DFT results

HSE06 (relaxed in HSE06) predicts that an O vacancy in amorphous In-Zn oxide (In:Zn = 1:2) (mean over sites) (remark: a learned potential made the glass; probably too shallow; leaves out levels buried in the valence band, so may be too shallow; some of its traps are shallow in r2SCAN, and may ionise in a larger cell) has a filled Kohn-Sham defect level relative to the conduction band minimum (charge 0) of -1.08 eV. DFT (r2SCAN) predicts that oxygen vacancy in low-density amorphous InGaZnO4 (4.75 g/cm³) (mean over sites) (remark: a learned potential made the glass; probably too shallow; leaves out levels buried in the valence band, so may be too shallow) has a filled Kohn-Sham defect level relative to the conduction band minimum (charge 0) of -1.03 eV. hybrid DFT (HSE06) predicts that oxygen vacancy in amorphous In–Ga–O (In:Ga = 1:1) (mean over 10 sites with 1 In + 2 Ga around the O site) (remark: a learned potential made the glass; probably too shallow; leaves out levels buried in the valence band; some of its traps are shallow in r2SCAN, and may ionise in a larger cell) has a filled Kohn-Sham defect level relative to the conduction band minimum (charge 0) of -1.65 eV. hybrid DFT (HSE06) predicts that vacant O site in amorphous In–Ga–Zn oxide (In:Ga:Zn = 3:1:1) (mean over 3 sites with 2 In + 1 Ga + 1 Zn around the O site) (remark: a learned potential made the glass; probably too shallow; leaves out levels buried in the valence band; some of its traps are shallow in r2SCAN, and may ionise in a larger cell) has a filled Kohn-Sham defect level relative to the conduction band minimum (charge 0) of -0.69 eV. DFT (r2SCAN) gives vacant O site in amorphous In–Ga–Zn oxide (In:Ga:Zn = 3:2:1) (mean over sites) (remark: a learned potential made the glass; probably too shallow; leaves out levels buried in the valence band, so may be too shallow; some of its traps are shallow in r2SCAN, and may ionise in a larger cell) a filled Kohn-Sham defect level relative to the conduction band minimum (charge 0) of -0.55 eV. HSE06 (relaxed in HSE06) predicts that H interstitial in amorphous Ga-Zn-O (Ga:Zn = 2:1) (mean over sites) (remark: a learned potential made the glass; not checked against measurements; leaves out levels buried in the valence band, so may be too shallow; some of its traps are shallow in r2SCAN, and may ionise in a larger cell) has a filled Kohn-Sham defect level relative to the conduction band minimum (charge -1, as a hydroxyl beside two trapped electrons) of -1.71 eV. hybrid DFT (HSE06) predicts that an O vacancy in amorphous In-Ga oxide (In:Ga = 1:2) (mean over 9 sites with 1 In + 2 Ga around the O site) (remark: a learned potential made the glass; probably too shallow; leaves out levels buried in the valence band; some of its traps are shallow in r2SCAN, and may ionise in a larger cell) has a filled Kohn-Sham defect level relative to the conduction band minimum (charge 0) of -1.66 eV. hybrid DFT (HSE06) predicts that substitutional hydrogen on an oxygen site, H_O, in amorphous indium gallium zinc oxide (In:Ga:Zn = 10:1:1) (mean over sites) (remark: a learned potential made the glass; not checked against measurements; leaves out levels buried in the valence band, so may be too shallow; some of its traps are shallow in r2SCAN, and may ionise in a larger cell) has a filled Kohn-Sham defect level relative to the conduction band minimum (charge -1) of -0.50 eV. hybrid DFT (HSE06) gives substitutional hydrogen on an oxygen site, H_O, in amorphous indium gallium zinc oxide (In:Ga:Zn = 1:1:2) (mean over 3 sites with 1 Ga + 2 Zn around the site) (remark: a learned potential made the glass; not checked against measurements; leaves out levels buried in the valence band; some of its traps are shallow in r2SCAN, and may ionise in a larger cell) a filled Kohn-Sham defect level relative to the conduction band minimum (charge -1) of -0.71 eV. HISS gives one H sitting in an O vacancy of amorphous In-Ga oxide having In:Ga = 3:1 (mean over sites) (remark: a learned potential made the glass; not checked against measurements; leaves out levels buried in the valence band, so may be too shallow; some of its traps are shallow in r2SCAN, and may ionise in a larger cell) a filled Kohn-Sham defect level relative to the conduction band minimum (charge -1) of -1.01 eV. hybrid DFT (HSE06) gives oxygen vacancy in amorphous Ga–Zn–O (Ga:Zn = 1:1) (mean over 9 sites with 2 Ga + 1 Zn around the O site) (remark: a learned potential made the glass; probably too shallow; leaves out levels buried in the valence band) a filled Kohn-Sham defect level relative to the conduction band minimum (charge 0) of -2.16 eV. hybrid DFT (HSE06) gives one H sitting in an O vacancy of amorphous In-Zn oxide having In:Zn = 1:1 (mean over 3 sites with 1 In + 2 Zn around the site) (remark: a learned potential made the glass; not checked against measurements; leaves out levels buried in the valence band; some of its traps are shallow in r2SCAN, and may ionise in a larger cell) a filled Kohn-Sham defect level relative to the conduction band minimum (charge -1) of -0.26 eV. HISS predicts that amorphous indium gallium zinc oxide (In:Ga:Zn = 4:2:3 in atomic ratio) with interstitial hydrogen (mean over sites) (remark: a learned potential made the glass; not checked against measurements; leaves out levels buried in the valence band, so may be too shallow; some of its traps are shallow in r2SCAN, and may ionise in a larger cell) has a filled Kohn-Sham defect level relative to the conduction band minimum (charge -1, as a hydroxyl beside two trapped electrons) of -1.15 eV. HSE06 (relaxed in HSE06) predicts that substitutional hydrogen on an oxygen site, H_O, in amorphous indium gallium zinc oxide (In:Ga:Zn = 5:1:3) (mean over sites) (remark: a learned potential made the glass; not checked against measurements; leaves out levels buried in the valence band, so may be too shallow; some of its traps are shallow in r2SCAN, and may ionise in a larger cell) has a filled Kohn-Sham defect level relative to the conduction band minimum (charge -1) of -0.78 eV.